Computed values

CoNi4 (R-3m), (10-11) surface plane, 8.5 Å film by PBEsol -> magnetization M 0.9 Bohr magnetons per atom